Calculated properties

Formula & Space group & Method & Hole conductivity effective mass (directional harmonic mean) [m0] \\
\hline
Mg5S2Se2Te & I-4m2 & PBE & 0.682 \\